Calculated properties

Compound & System & Theory & Remark & C_Q (e²qQ/h) of ¹⁷O [MHz] \\
\hline
amorphous mixed oxide of indium, gallium and zinc in the atomic proportions 1:2:1 & O atom (bonded to 2 Ga and 1 Zn; 3.48 Å from the defect) at an O vacancy (charge +2; the missing O was bonded to 1 In, 1 Ga and 1 Zn; nearest metals Zn at 2.4 Å, Ga at 2.8 Å, In at 2.9 Å, Ga at 3.1 Å and Ga at 3.2 Å) & HSE06 on r²SCAN geometries & such values missed their lab check; a learned potential made the glass & 4.55 \\